Calculated properties

r²SCAN+U run on CrO4Tm (space group I4122) finished: average Bader charge of Tm = 2.28 e, average Bader charge of Cr = 2.11 e, average Bader charge of O = -1.10 e
r²SCAN+rVV10 run on C13H12Br2N4OZn (space group P-1) finished: average Bader charge of Zn = 1.17 e, average Bader charge of C = 0.31 e, average Bader charge of O = -1.24 e, average Bader charge of N = -1.08 e, average Bader charge of H = 0.14 e, average Bader charge of Br = -0.65 e
r2SCAN meta-GGA run on HfIr2Mg (space group Fm-3m) finished: average Bader charge of Mg = 1.62 e, average Bader charge of Hf = 1.82 e, average Bader charge of Ir = -1.72 e
r2SCAN meta-GGA run on CrMgNi6 (space group P4/mmm) finished: average Bader charge of Mg = 1.58 e, average Bader charge of Cr = 0.87 e, average Bader charge of Ni = -0.41 e
r2SCAN meta-GGA run on HfZr5 (space group P6/mmm) finished: average Bader charge of Hf = 0.31 e, average Bader charge of Zr = -0.06 e
r²SCAN+rVV10 run on BaSrPd2As2 (space group P-3m1) finished: average Bader charge of Ba = 1.31 e, average Bader charge of Sr = 1.44 e, average Bader charge of Pd = -0.56 e, average Bader charge of As = -0.81 e
r2SCAN meta-GGA run on HfRu2Y (space group Fm-3m) finished: average Bader charge of Y = 1.53 e, average Bader charge of Hf = 1.49 e, average Bader charge of Ru = -1.51 e
r²SCAN+rVV10 run on Ag2I6Tc (space group R-3) finished: average Bader charge of Ag = 0.39 e, average Bader charge of Tc = 1.01 e, average Bader charge of I = -0.30 e
r2SCAN meta-GGA run on Sc2Zn2Ga3 (space group Cmcm) finished: average Bader charge of Sc = 1.53 e, average Bader charge of Zn = -0.24 e, average Bader charge of Ga = -0.85 e
r2SCAN meta-GGA run on AuO2Pd (space group P63/mmc) finished: average Bader charge of Pd = 1.25 e, average Bader charge of Au = 0.48 e, average Bader charge of O = -0.86 e
r2SCAN meta-GGA run on Zr3Ti3Au2 (space group Pmm2) finished: average Bader charge of Zr = 0.81 e, average Bader charge of Ti = 0.81 e, average Bader charge of Au = -2.42 e
r²SCAN+rVV10 run on rubidium triiodide (space group Pnma) finished: average Bader charge of Rb = 0.84 e, average Bader charge of I = -0.28 e
r2SCAN meta-GGA run on Ba6F3N2O (space group C2/m) finished: average Bader charge of Ba = 1.32 e, average Bader charge of O = -1.49 e, average Bader charge of N = -1.87 e, average Bader charge of F = -0.91 e
r2SCAN meta-GGA run on AuSe5Y6 (space group C2/m) finished: average Bader charge of Y = 1.75 e, average Bader charge of Au = -2.58 e, average Bader charge of Se = -1.58 e
r2SCAN meta-GGA run on AlC2GeTa4 (space group P-6m2) finished: average Bader charge of Ta = 1.27 e, average Bader charge of Al = -0.15 e, average Bader charge of Ge = -0.95 e, average Bader charge of C = -2.00 e
r2SCAN meta-GGA run on CuNiZn2 (space group Fm-3m) finished: average Bader charge of Ni = -0.28 e, average Bader charge of Cu = -0.12 e, average Bader charge of Zn = 0.20 e
r²SCAN+rVV10 run on AgHfKTe3 (space group P21/m) finished: average Bader charge of K = 0.80 e, average Bader charge of Ag = 0.03 e, average Bader charge of Hf = 1.86 e, average Bader charge of Te = -0.90 e
r2SCAN meta-GGA run on Y4Ni3Ru (space group P4/mmm) finished: average Bader charge of Y = 1.50 e, average Bader charge of Ni = -1.43 e, average Bader charge of Ru = -1.70 e
r²SCAN+rVV10 run on NiPd3Sb12 (space group R-3) finished: average Bader charge of Ni = -0.23 e, average Bader charge of Pd = -0.52 e, average Bader charge of Sb = 0.15 e
r²SCAN+U run on CaMn3O24Sr7Ti5 (space group Cm) finished: average Bader charge of Sr = 1.62 e, average Bader charge of Ca = 1.64 e, average Bader charge of Mn = 2.02 e, average Bader charge of Ti = 2.37 e, average Bader charge of O = -1.29 e
r²SCAN+rVV10 run on Cs3ClF2 (space group P-3m1) finished: average Bader charge of Cs = 0.87 e, average Bader charge of Cl = -0.84 e, average Bader charge of F = -0.89 e
r2SCAN meta-GGA run on Ni3PtGe4 (space group Pm) finished: average Bader charge of Ni = -0.11 e, average Bader charge of Pt = -0.80 e, average Bader charge of Ge = 0.28 e
r²SCAN+U run on FeLi4O12W3 (space group P2) finished: average Bader charge of Li = 0.91 e, average Bader charge of Fe = 1.51 e, average Bader charge of W = 3.16 e, average Bader charge of O = -1.22 e
r2SCAN meta-GGA run on Mg4In2Ga3 (space group C2/m) finished: average Bader charge of Mg = 1.46 e, average Bader charge of In = -1.25 e, average Bader charge of Ga = -1.12 e
r2SCAN meta-GGA run on F6LaPd (space group P-1) finished: average Bader charge of La = 2.43 e, average Bader charge of Pd = 1.62 e, average Bader charge of F = -0.68 e
r2SCAN meta-GGA run on Ir3Ta (space group P63/mmc) finished: average Bader charge of Ta = 1.77 e, average Bader charge of Ir = -0.59 e
r2SCAN meta-GGA run on CClN3Y2 (space group Cmmm) finished: average Bader charge of Y = 2.09 e, average Bader charge of C = 1.80 e, average Bader charge of N = -1.72 e, average Bader charge of Cl = -0.82 e
r²SCAN+rVV10 run on thallium niobate (space group R-3) finished: average Bader charge of Tl = 0.79 e, average Bader charge of Nb = 2.82 e, average Bader charge of O = -1.21 e
r2SCAN meta-GGA run on GaIn2La3 (space group P-3m1) finished: average Bader charge of La = 1.19 e, average Bader charge of In = -1.15 e, average Bader charge of Ga = -1.28 e
r²SCAN+rVV10 run on S4Tl2TmY (space group P2/m) finished: average Bader charge of Tl = 0.62 e, average Bader charge of Tm = 1.97 e, average Bader charge of Y = 2.02 e, average Bader charge of S = -1.30 e
r²SCAN+U run on PbCo(SeO4)2 (space group C2/m) finished: average Bader charge of Pb = 1.58 e, average Bader charge of Co = 1.52 e, average Bader charge of Se = 2.97 e, average Bader charge of O = -1.13 e
r2SCAN meta-GGA run on GaMo6Ru (space group Pm-3) finished: average Bader charge of Mo = 0.20 e, average Bader charge of Ru = -0.94 e, average Bader charge of Ga = -0.28 e